[HSE06 on r2SCAN geometries] non-crystalline InGaZnO₄ formed by cooling at 3 kelvin per picosecond, O atom (bonded to 1 In, 1 Ga and 2 Zn; 3.03 Å from the defect) at an O vacancy with one H 2.2 Å away (charge -1; as H on metal; the missing O was bonded to 2 Ga and 1 Zn; the metals nearest to the vacant site are Ga at 1.6 Å, Ga at 1.6 Å, Zn at 2.1 Å, Ga at 3.2 Å and Zn at 3.4 Å) (remark: such values missed their lab check; a learned potential made the glass; metals trap two of the electrons, and in HSE06 such forms are almost never as stable as charge +1): oxygen-17 quadrupolar coupling C_Q = 2.32 MHz
[r2SCAN+rVV10] Hf₀.₇₅Zr₀.₂₅O₂ with the monoclinic P21/c structure, Gd acceptors on 12.5% of the cation sublattice, O-site vacancies (3.12%) providing charge compensation, zero external stress, random alloy modelled by one Hf₂₁Zr₇Gd₄O₆₂ SQS (remark: not checked against measurements): VRH bulk modulus = 187 GPa, shear modulus (Voigt–Reuss–Hill average) = 90 GPa
[DD-RSH-CAM] orthorhombic SBT (space group Cmc2₁, orthorhombic), B_Ta defect (remark: a charge may not be stable): E(3+/2+) - E_VBM = 1.48 eV, E_CBM - E(3+/2+) = 2.96 eV, E(2+/+) - E_VBM = 1.60 eV, E_CBM - E(2+/+) = 2.83 eV
[r2SCAN ΔSCF on r2SCAN+rVV10 geometries] clean (101) face of TiO₂ in the anatase structure, Cl atom (bonded to Si, and to Ti of the surface) of intact adsorbed Si2Cl6, at a coverage of 0.86/nm² (remark: its lab check passed, but had no case like this; at best metastable, as a reacted form is lower): Cl 2p3/2 binding energy (referenced to the vacuum level of the adsorbate-free surface, calibrated to one measured line) = 205.97 eV
[RPBE//r2SCAN+rVV10] initially bare Ru(10-10), after adsorbing 4.4 S per nm², reaction 1/2 S2(g) → S(surface), 0.92 nm² cell (remark: r2SCAN+rVV10 missed its lab check; r2SCAN+rVV10's magnetism here may be an artefact): cumulative average reaction energy up to this coverage, starting from zero = -2.98 eV, mean ΔE_rxn from 2.2 nm⁻² up to this coverage = -2.96 eV
[PBEsol on HSE06 geometries] zincblende gallium(III) phosphide, Li_Ga defect, charge -1, spin 1/2, about C3v symmetry, nucleus: Ga with 4 P at 2.36 to 2.37 Å, 4.39 Å from the atom with the most spin, mean of 3 alike: spin density integrated over the atom's Voronoi cell = 0.000 electrons
[PBEsol on HSE06 geometries] sinoite (disilicon dinitride oxide), Ni_Si defect, charge +1, spin 5/2, about C1 symmetry, nucleus: O with 1 Si at 1.61 Å and 1 Ni at 1.75 Å, 1.75 Å from the atom with the most spin: isotropic part of the ¹⁷O hyperfine tensor = -12.2 MHz, A_dip(¹⁷O) (A∥ = A_iso + 2A_dip) = -2.98 MHz, nuclear quadrupole coupling constant of ¹⁷O = -3.06 MHz, spin density integrated over the atom's Voronoi cell = 0.327 electrons
[harmonic transition-state theory on rev-vdW-DF2] CoH(PF₃)₄* → Co(PF₃)₄* + H* on Si-terminated CoSi₂(111) with 16.1 Si/nm² preadsorbed, A = 1.49 nm² (remark: this method missed its lab check on clean surfaces' barriers; no saddle, and the path may rise further; may be too fast, as any rise to the separated fragments isn't counted): log10 of the forward rate constant in s⁻¹ at 200 °C = 11.1, log10 of the forward rate constant in s⁻¹ at 300 °C = 11.5, log10 of the forward rate constant in s⁻¹ at 400 °C = 11.7, common logarithm of the reaction probability per molecule striking the surface from the gas at 300 °C = -1.9